Calculated properties

formula  space group  case  theory  remark  result
4H-silicon carbide  -  C-As pair (Cᵢ–As(Si)), 4H polytype, charge 0, spin 1/2, on the hexagonal site of Si, about Cs symmetry, nucleus: C with 1 C at 1.40 Å and 3 Si at 1.83 to 1.88 Å, 1.4 Å from the atom with the most spin  r2SCAN on HSE06 geometries  -  spin-up minus spin-down electron count in the atom's Voronoi cell 0.126 electrons
silicon  -  F-Zn pair (Fᵢ–Zn(Si)), charge 0, spin 1/2, about Cs symmetry, nucleus: Si with 4 Si at 2.35 to 2.36 Å, 3.68 Å from the atom with the most spin  PBEsol on HSE06 geometries  -  spin-up minus spin-down electron count in the atom's Voronoi cell 0.036 electrons
α-quartz SiO2  P3221  P on Si's site next to a vacancy of Si, charge 0, spin 1/2, about C1 symmetry, nucleus: Si with 4 O at 1.60 to 1.61 Å, 4.16 Å from the atom with the most spin  PBEsol on HSE06 geometries  -  spin-up minus spin-down electron count in the atom's Voronoi cell 0.000 electrons
β-silicon nitride  -  Au interstitial (Auᵢ), charge -2, spin 1/2, about Cs symmetry, nucleus: Au with 4 Si at 2.54 to 2.68 Å and 7 N at 2.65 to 2.88 Å, part of the defect, 2.68 Å from the atom with the most spin  DFT-HSE06  this charge is never the stable one  spin-up minus spin-down electron count in the atom's Voronoi cell 0.091 electrons; spin-up minus spin-down s occupation in the atom's PAW sphere 0.040 electrons; N_p↑ − N_p↓ in the atom's PAW sphere 0.004 electrons; d-orbital spin population in the atom's PAW sphere 0.027 electrons
monoclinic hafnium oxide  -  oxygen divacancy (Vac(O)–Vac(O)), charge -3, spin 1/2, on the O site with 4 Hf at a mean 2.20 Å and the O site with 4 Hf at a mean 2.20 Å, about Ci symmetry, nucleus: Hf with 5 O at 2.09 to 2.38 Å, 3.17 Å from the atom with the most spin, mean of 2 alike  DFT-HSE06  -  spin-up minus spin-down electron count in the atom's Voronoi cell 0.116 electrons; spin-up minus spin-down s occupation in the atom's PAW sphere 0.002 electrons; N_p↑ − N_p↓ in the atom's PAW sphere 0.002 electrons; d-orbital spin population in the atom's PAW sphere 0.066 electrons
zinc-blende Si₀.₅Ge₀.₅  -  Si vacancy defect (Vac(Si)), an ordered alloy, charge -2, spin 1, about C3v symmetry, nucleus: Ge with 3 Si at 2.41 to 2.44 Å, with the most spin, mean of 3 alike  DFT-HSE06  the ground state is unsure  spin-up minus spin-down electron count in the atom's Voronoi cell 0.302 electrons; spin-up minus spin-down s occupation in the atom's PAW sphere 0.061 electrons; N_p↑ − N_p↓ in the atom's PAW sphere 0.124 electrons; d-orbital spin population in the atom's PAW sphere 0.001 electrons